compound  symmetry  system  theory  remark  result
FO17Pr5Se3Si2  P-1  F vacancy defect, defect formation energy minimized over growth conditions  r2SCAN with HSE06 band edges  further charges may be stable  formation energy with Fermi level in mid gap 0.80 eV
LiNbO3-type MgO3Ti  -  Mg-on-Ti antisite defect  r2SCAN with HSE06 band edges  -  emission width at 300 K (electron capture at charge -1) 0.71 eV
Ba4O12TiZr3  P4/mmm  (101) surface plane, top layer half a layer of BaO, then TiO2, from the bulk band edges  DFT-r2SCAN  -  ionization energy 5.51 eV
Cu2GdSi2  I4/mmm  (101) surface plane, top layer half a layer of Gd, then Cu  DFT-r2SCAN  -  moment within spheres of topmost atoms (Gd) 7.13 μB
NNaO  P21/c  C-for-O substitution, Wyckoff position 4e at (0.27, 0.55, 0.18)  r2SCAN with HSE06 band edges  -  zero phonon line (electron capture at charge +1) 3.56 eV; relaxation energy (electron capture at charge +1) 1.24 eV; mean phonon energy (electron capture at charge +1) 105 meV; lower bound on the Huang Rhys factor (electron capture at charge +1) 11.8; classical barrier to nonradiative capture (electron capture at charge +1) 1.08 eV; emission peak if radiative (electron capture at charge +1) 2.31 eV
BaZrN2  P4/nmm  (101) surface, ending in Ba over N  DFT-r2SCAN  -  tensile surface stress averaged over directions 1.9 N/m
Ga7N8Sc  Cm  neutral Ga vacancy defect, Wyckoff position 2a at (0.5, 0, 0.0), Ga-rich limit  DFT-r2SCAN  -  unrelaxed formation energy 7.98 eV; change of net moment 3 μB
Br8Ga2InPa  P2/m  -  r2SCAN+rVV10  -  volume 36.5 Å³/atom